Computed values

formula & space group & system & functional & result & expt. \\
\hline
LiBH4 & Cc & - & r2SCAN & enthalpy of formation -0.35 eV per atom & LiBH4 (Pnma): formation enthalpy = -190.8 kJ/mol, or -0.3296 eV/atom (298 K) \\
LaZnPO & P3m1 & temperature: 300, grain: 20 & r2SCAN & r2SCAN-BTE phonon thermal conductivity at room temperature, maximised over all directions 6.61 W/m-K; κ_L (avg., isotopically pure, 300 K, r2SCAN-BTE) 6.15 W/m-K; fractional four-phonon contribution to the inverse lifetime of heat-carrying phonons at room temperature from Boltzmann transport theory at the r2SCAN level 8 %; cutoff MFP giving half of the total lattice thermal conductivity at room temperature by the BTE with the r2SCAN meta-GGA 53.4 nm & - \\
PaGa3 & Pm-3m & - & isotropic Eliashberg theory in PBEsol & T_c (isotropic Migdal–Eliashberg) 0.0 K & - \\
Cd2WO4F2 & Fmm2 & - & r²SCAN+rVV10 & enthalpy of formation -2.06 eV per atom & - \\